Au$_4$Cu$_4$Ge in I4/mmm, tetragonal | HSE06 | theoretical band gap 0.00 eV
TiNb3Co7Ni in R3m | PET-OMat-S (machine-learned potential) | bulk modulus 194 GPa
HfMnC in P$\bar{6}$2m, hexagonal | r²SCAN | volume 11.1 Å³/atom
MnAl$_2$GeO$_6$ in R3, rhombohedral | PBEsol+DMFT | largest lasting moment of a d shell in the paramagnet 4.835 μB | largest instantaneous moment of a d shell 4.852 μB
Hg3Cd2Te5 in R-3m | PET-OMAD-S (machine-learned potential) | energy of formation -0.14 eV/atom
α-cristobalite silicon dioxide in P4$_1$2$_1$2, tetragonal | GW (G0W0@HSE06) | theoretical band gap 9.27 eV; vs measured: SiO2 (quartz, P3121): band gap 9.0 eV (approximate)
CaSn$_2$ in R$\bar{3}$m, rhombohedral | MN15-L | density of states within about 0.2 eV of the Fermi level 0.222 states/eV per atom | mean Fermi velocity 4.577 10⁵ m/s
Pd4Tl3 in R-3 | GGA-PBEsol | energy of formation -0.18 eV/atom